Calculated properties

Calculations on PtZnSn (Pnma) with r²SCAN yield a density of electronic states at εF of 0.37 per eV per atom. Calculations on Cs2ReIBr5 (I4mm) with r²SCAN+rVV10 shifted to the HSE06 gap yield a computed absorption onset relative to the band gap of 0.18 eV, a direct absorption edge (α = 10 μm⁻¹) of 2.96 eV, an α_dir(589 nm) of 0.00 per μm and a theoretical maximum power conversion efficiency of a 0.5 μm thick solar cell from direct absorption of 5.3 %.